formula	case	functional	remark	result
diamond (C)	W_C, total spin moment of 0 μB in the +2 charge state and 1 μB in the +1 charge state	DD-r2SCAN	such values missed their lab check	emission linewidth at 0 K for electron capture by the +2 charge state 0.17 eV
hafnon (HfSiO4)	Ge_Hf, total spin moment of 1 μB in the -1 charge state and 0 μB in the -2 charge state	r2SCAN meta-GGA	one charge is never the lowest (negative U); such values missed their lab check	emission linewidth at 0 K for electron capture by the -1 charge state 0.62 eV; full width at half maximum of the emission band at 0 K for hole capture at charge -2 0.51 eV